First-principles data

Crystal	Case	Theory	Remark	C_Q(⁶⁷Zn) [MHz]	Asymmetry parameter of the nuclear quadrupole interaction
low-density amorphous InGaZnO4 (5.24 g/cm³)	Zn atom (neighbours O at 1.87, 1.89, 2.09 and 2.12 Å; nearest metal In at 2.93 Å; 2.89 Å from the defect) at interstitial H (charge +1; as a hydroxyl; nearest metals In at 2.8 Å, Zn at 2.9 Å, In at 3.0 Å, Zn at 3.0 Å and In at 3.1 Å)	r²SCAN	such values missed their lab check; a learned potential made the glass; includes a lasting rearrangement of the glass; the sign means little, as η is near 1	-31.4	0.90